DFT results

We ran B2GP-PLYP-D3(BJ)//ωB97X-D3(BJ) on the gas-phase dissociation InH3(NHMe2) → InH3 + HNMe2 (remark: not checked against measurements) and found that its energy required to break the bond at T = 0 K is 0.94 eV. We ran CCSD(T)//ωB97X-D3(BJ) on the gas-phase dissociation GaHMeCl → GaMeCl + H (remark: not checked against measurements) and found that its energy required to break the bond at T = 0 K is 3.36 eV. We ran PBE0-D3(BJ)//ωB97X-D3(BJ) on the gas-phase dissociation BCl2(OtBu) → BCl2 + OtBu (remark: not checked against measurements) and found that its energy required to break the bond at T = 0 K is 5.60 eV. When the gas-phase dissociation TaEtCl → TaCl + C2H5 is calculated with r²SCAN-D4//ωB97X-D3(BJ) (remark: not checked against measurements; a ground state's spin is unsure), the energy required to break the bond at T = 0 K is 3.34 eV.